Simulation summary

| Crystal | Case | Theory | Remark | Contribution of the gas-phase electronic energy to Δ‡G at T = 25 °C [kJ mol⁻¹] | Implicit solvation contribution to the free energy barrier at 25 °C [kJ mol⁻¹] | Zero-point correction to the Gibbs free energy barrier at 25 °C [kJ mol⁻¹] | Thermal enthalpy contribution to the Gibbs free energy of activation at 25 °C [kJ mol⁻¹] | −TΔ‡S (25 °C) [kJ mol⁻¹] |
|---|---|---|---|---|---|---|---|---|
| the aqueous oxidation of the Ge-Ge bond of GeH(OH)2-GeH3 (a cluster model of germanium) by H2O2 with F⁻ | 3 further explicit waters, etchant at 1 mol/L, its parts already together, multistep oxidation | ωB97M-V/SMD//B3LYP-D4 | this method missed its lab check; ωB97M-V's barriers for Ge and SiGe are far above those from measured etch rates | -13.4 | 89.2 | -1.4 | -0.6 | 54.6 |
| breaking of the Ti-O bond in a cluster model of TiO2, Ti(OH)3-OTi(OH)3, on reaction with OH⁻ in the aqueous phase | 6 additional explicit water molecules, 1 M etchant, hydrolysis | ωB97M-V/SMD//B3LYP-D4 | this method missed its lab check; the metal has fewer neighbors than in many solids, so may react far more easily than its film; the metal may hold too few waters; ωB97M-V's barriers on metals are below measured ones; forms with a further bridge, which can be much lower, were left out | 39.1 | -3.6 | -2.9 | -2.3 | 6.3 |